DFT results

monoclinic Ba₂InPt₆Si in C2/m by r2SCAN => mean Bader basin volume (Ba) 25.8 Å³, mean Bader basin volume (Pt) 24.1 Å³, mean Bader basin volume (In) 19.2 Å³, mean Bader basin volume (Si) 10.2 Å³
orthorhombic AlMnPd₄ in Cmmm by r2SCAN => mean Bader basin volume (Mn) 10.2 Å³, mean Bader basin volume (Pd) 17.8 Å³, mean Bader basin volume (Al) 6.3 Å³
monoclinic LiMo₄Nd₂O₁₆Rb in C2/c by r2SCAN => mean Bader basin volume (Rb) 24.6 Å³, mean Bader basin volume (Li) 3.4 Å³, mean Bader basin volume (Nd) 16.0 Å³, mean Bader basin volume (Mo) 9.9 Å³, mean Bader basin volume (O) 14.9 Å³
tetragonal MoSb₂V₅ in P-4m2 by r2SCAN => mean Bader basin volume (V) 11.8 Å³, mean Bader basin volume (Mo) 17.5 Å³, mean Bader basin volume (Sb) 21.8 Å³
rhombohedral Ge₂Ni₃S₂ in R-3m by r2SCAN => mean Bader basin volume (Ni) 11.2 Å³, mean Bader basin volume (Ge) 16.3 Å³, mean Bader basin volume (S) 17.7 Å³
orthorhombic Ag₂Fe₂Y₅ in Cmce by r2SCAN => mean Bader basin volume (Y) 18.4 Å³, mean Bader basin volume (Fe) 29.1 Å³, mean Bader basin volume (Ag) 34.4 Å³
orthorhombic AsCaMn₂N in Cmcm by r2SCAN => mean Bader basin volume (Ca) 12.9 Å³, mean Bader basin volume (Mn) 12.8 Å³, mean Bader basin volume (As) 25.0 Å³, mean Bader basin volume (N) 16.2 Å³
tetragonal Ga₅HfRu in P4/mmm by r2SCAN => mean Bader basin volume (Hf) 14.8 Å³, mean Bader basin volume (Ru) 18.8 Å³, mean Bader basin volume (Ga) 16.6 Å³